First-principles data

crystal	symmetry	system	functional	remark	result
intermetallic CoPtNi(11-20)	P3m1	6.5 Å slab	PET-OMat-S (machine-learned potential)	-	γ_surf 2.27 J m-2
IrPtGeSi	P2_1/m	-	PET-OMat-S (machine-learned potential)	without LO-TO splitting	top zone-centre optical mode 397 cm⁻¹
ZrSeTe	P3m1	neutral Se interstitial, 27-atom cell, μ_i = μ_i(pure element)	rev-vdW-DF2	doubtful: it includes the strain energy of another functional's geometry	defect formation energy 2.05 eV
ordered Bi2S1.5Te1.5	C2/m	nanosheet, 2 layers thick	HSE06 hybrid DFT	-	ionization energy 5.35 eV
Sr2TiNbO6 (strontium titanium niobium oxide)	P4/mmm	-	DFT-LDA	doubtful: it includes the strain energy of another functional's geometry	E_f -3.38 eV per atom
Ni3Ge2	P-6m2	-	DFT (PBEsol)	-	bulk modulus B_0 180 GPa
ordered Zr0.25Ti0.75(0001)	P6_3/mmc	7.0 Å slab	DFT (PBEsol)	-	average nearest-neighbor distance 2.823 Å; film thickness measured between the outermost atomic centers 4.594 Å; separation of the closest pair of atoms 2.796 Å
H3AlS3	P212121	neutral S vacancy (site 1 of 3), 28-atom cell, from the pure elements	DFT (PBE)	-	defect formation energy 1.42 eV
Ni3Al4	C2/m	(001) surface, 4.5 Å film	vdW-DF-cx	-	WF 4.23 eV
WCrB8 (tungsten chromium boride)	C2/m	-	DFT (PBE)	-	average DOS within approximately ±0.4 eV of the Fermi level 0.133 states/eV per atom
HfWO5 (hafnium tungsten oxide)	Pm	N on the O site (site 3 of 5), (100) biaxial strain ε_∥ = +2% (ordered-cell indexing), 20% N	DFT (PBE)	-	lattice parameter along the a axis 3.943 Å; unit cell dimension b 3.902 Å; unit cell dimension c 6.796 Å; mean distance between the dopant and its 2 nearest neighbours 2.009 Å; per-atom volume change ΔV/V_0 0.926 %
cubic barium zirconate	-	Bi on the Zr site, 1/8 substitution	vdW-DF-cx	doubtful	net μ_spin per cell 0.406 μB; largest local magnetic moment (spin contribution) 0.073 μB